- PtPd2 (I4/mmm), (001) surface, 5.9 Å film: EAM (force field) surface energy σ 1.39 J m-2
- rock salt yttrium mononitride (Fm3̄m), (110) surface plane, 10.3 Å thick: r²SCAN surface energy σ 2.35 J m-2
- YSc2In3AlGaN8 (Cm): LDA formation energy -1.00 eV atom⁻¹
- layered perovskite KLaTiO₄, (100) surface plane, 7.6 Å thick: GGA-PBEsol E_vac − E_CBM 1.65 eV
- wurtzite CdSe (P63mc): Stillinger-Weber (force field) compression modulus 54 GPa; vs measured: bulk modulus 54 GPa (polycrystal, 298 K)
- trigonal TiNbN₂ (P3m1): SevenNet-l3i5 (machine-learned potential) Hill shear modulus 39.74 GPa, modulus of elasticity (Hill average) 111.9 GPa, elastic stiffness constant C11 253.8 GPa, elastic stiffness constant C12 168.7 GPa, elastic stiffness constant C13 180.8 GPa, elastic stiffness constant C33 247.4 GPa
- orthorhombic Ru₂PSb (Pmn2₁): MACE-MPA-0 (machine-learned potential) (remark: without LO-TO splitting) highest optical phonon frequency at Γ 328 cm⁻¹
- Ti8Si7Ge (C2/m): GGA-PBE DOS within ~0.4 eV of EF 0.588 states/eV per atom